{"compound": "Sr₂Pd₃P₃", "space_group": "Immm", "method": "r2SCAN", "wavelength (dip in reflectance) [nm]": 540, "reflectance (dip in reflectance) [%]": 35}
{"compound": "La₁₀Se₁₉", "space_group": "P4₂/n", "method": "r2SCAN+rVV10", "electron mass (in the ab plane) [m_e]": 0.37, "electron mass (along c) [m_e]": 0.70}